Computed values

formula & space group & theory & result \\
\hline
LuCuO2 & R-3m & r²SCAN & Hill shear modulus 38.31 GPa; VRH Young's modulus 105.0 GPa; C11 196.3 GPa; C12 67.26 GPa; C13 102.5 GPa \\
Co₃Ag₂Cu₂ & I4mm & SevenNet-l3i5 (machine-learned potential) & Hill shear modulus 47.08 GPa; VRH Young's modulus 127.5 GPa; C11 233.3 GPa; C12 76.06 GPa; C13 125.0 GPa; C33 200.1 GPa \\
SrAuS2 & R-3m & MACE-MPA-0 (machine-learned potential) & Hill shear modulus 6.28 GPa; VRH Young's modulus 16.87 GPa; C11 19.80 GPa; C12 5.37 GPa; C13 20.57 GPa; C33 85.43 GPa \\
Cd₃STe₂ & Imm2 & PET-OMat-S (machine-learned potential) & Hill shear modulus 14.70 GPa; VRH Young's modulus 39.23 GPa; Poisson's ratio (Voigt–Reuss–Hill average) 0.335; polycrystalline longitudinal elastic wave velocity v_l 3.342 km/s; shear sound speed (polycrystalline) 1.666 km/s; elastic-constant Debye temperature T_D 174.1 K \\
Li₂MgHgN₂ & R3m & GGA-PBEsol & Hill shear modulus 47.43 GPa; VRH Young's modulus 121.8 GPa; C11 152.6 GPa; C12 39.44 GPa; C13 83.85 GPa; C33 129.5 GPa \\
Sc₂AgCu₂ & I4/mmm & MACE-MPA-0 (machine-learned potential) & Hill shear modulus 36.06 GPa; VRH Young's modulus 94.22 GPa; C11 114.5 GPa; C12 61.78 GPa; C13 69.90 GPa; C33 98.66 GPa \\
In2Al3N4Sb & Imm2 & PET-OMat-S (machine-learned potential) & Hill shear modulus 53.28 GPa; VRH Young's modulus 137.6 GPa; Poisson's ratio (Voigt–Reuss–Hill average) 0.291; polycrystalline longitudinal elastic wave velocity v_l 5.863 km/s; shear sound speed (polycrystalline) 3.182 km/s; elastic-constant Debye temperature T_D 424.8 K \\
Na₂SrCaMg₂Si₂N₆ & C2 & MACE-MPA-0+D3(BJ) (machine-learned potential) & Hill shear modulus 61.49 GPa; VRH Young's modulus 155.8 GPa; Poisson's ratio (Voigt–Reuss–Hill average) 0.267; polycrystalline longitudinal elastic wave velocity v_l 7.535 km/s; shear sound speed (polycrystalline) 4.248 km/s; elastic-constant Debye temperature T_D 604.3 K \\